Ba$_2$IrNiZn$_6$ (space group No. 166), (11$\bar{2}$0) slab, t$_{film}$ = 9.9 Å
functional: DFT (PBEsol)
surface energy: 0.99 J/m²

SrCaO$_4$ (space group No. 12), (010) slab, t$_{film}$ = 4.7 Å
functional: hybrid DFT (HSE06)
surface energy: 0.60 J/m²

LiFeAl2O6 (space group C2/m), (010) surface, 16.8 Å film
functional: DFT (PBEsol)
remark: not the ground state
surface energy: 1.47 J/m²

Ti3Au4 (space group I4/mmm), (100) surface, 8.4 Å film
functional: DFT (PBEsol)
surface energy: 2.08 J/m²

Hf$_3$NbAl$_2$C$_2$ (space group No. 156), (11$\bar{2}$0) slab, t$_{film}$ = 6.4 Å
functional: DFT (PBEsol)
surface energy: 2.52 J/m²

Ba$_2$N$_2$F (space group No. 15), (010) slab, t$_{film}$ = 6.2 Å
functional: PET-MAD-S 1.6 (machine-learned potential)
surface energy: 0.61 J/m²

TaNiGe (space group No. 62), (100) slab, t$_{film}$ = 6.2 Å
functional: DFT (PBEsol)
surface energy: 2.91 J/m²

Zr2In (space group P63/mmc), (10-10) surface, 8.7 Å film
functional: vdW-DF3-opt1
surface energy: 1.90 J/m²

LaCu2SnSb (space group P4/nmm), (110) surface, 6.6 Å film
functional: MACE-MPA-0 (machine-learned potential)
remark: doubtful: the cells may differ in a second way, such as a distortion that only some of them made, so their differences needn't come from the stated change
surface energy: 0.78 J/m²

Cs2SnCl2At2 (space group I4/mmm), (100) surface, 5.6 Å film
functional: hybrid DFT (HSE06)
surface energy: 0.09 J/m²

Ba$_3$Cu$_2$O$_5$ (space group No. 71), (010) slab, t$_{film}$ = 4.0 Å
functional: hybrid DFT (HSE06)
remark: doubtful: it includes the strain energy of another functional's geometry
surface energy: 0.65 J/m²

RhAuCu$_2$ (space group No. 123), (110) slab, t$_{film}$ = 7.8 Å
functional: PET-OMAD-S (machine-learned potential)
surface energy: 1.79 J/m²